rubidium tetrachloroferrate(III) in Pnma by r2SCAN+U+rVV10 → formation energy -1.5 eV/atom